First-principles data

- MnNb4C2S4 in P2/m: PBEsol volume 13.9 Å³/atom
- BaSrHf2O6 in P4/mmm, at 6 GPa: r²SCAN change in volume -3.105 %
- C15 Ir2Th: PBEsol lattice constant a 7.617 Å, density 18.53 g/cm³, mean distance to the nearest neighbour 2.848 Å [experimental value: a = 7.664 Å (C15)]
- SnCO4 in C2/m: PBEsol electron effective mass 0.51 m_e
- Al3In2P3As2 in R3m, +0.8% biaxial strain in the (0001) plane: SCAN theoretical smallest direct gap 1.872 eV
- GeSi3O8 in P-4m2, at 3 GPa: HSE06@PBE theoretical smallest direct gap 6.742 eV
- Co3ErC4 in P6_3/m: PBE formation energy 0.43 eV/atom
- GaInMnO4 in R3m, on the lattice of CuInGaO4: r²SCAN magnetic moment 0.71 μB/atom